DFT results

Q: What does HSE06 hybrid DFT give for a Ge interstitial in diamond cubic silicon (charge +1, spin 1/2, about C3v symmetry, nucleus: Si with 4 Si at 2.34 to 2.49 Å and 1 Ge at 2.46 Å, 2.46 Å from the atom with the most spin, mean of 3 alike) (remark: this charge is never the stable one; probably depends on the cell's size)?
A: The Voronoi atomic spin population ρ is 0.039 electrons, the s-orbital spin population in the atom's PAW sphere is 0.004 electrons, the spin-up minus spin-down p occupation in the atom's PAW sphere is 0.008 electrons and the atomic d spin population ρd (PAW sphere) is 0.003 electrons.

Q: What does DD-PBE0 on HSE06 geometries give for the complex formed by a C vacancy and N replacing C in 3C-silicon carbide (3C polytype, charge 0, spin 1/2, about Cs symmetry, nucleus: Si with 4 C at 1.88 to 1.89 Å, 3.05 Å from the atom with the most spin, mean of 2 alike)?
A: The Voronoi atomic spin population ρ is 0.008 electrons.

Task: estimate the r2SCAN on HSE06 geometries result for Al on Hf's site next to a vacancy of O in monoclinic HfO2 (P21/c) (charge +2, spin 1/2, on the O site with 3 Hf at a mean 2.08 Å, about C1 symmetry, nucleus: Hf with 7 O at 2.03 to 2.25 Å, 4.69 Å from the atom with the most spin).
Answer: Voronoi atomic spin population ρ 0.002 electrons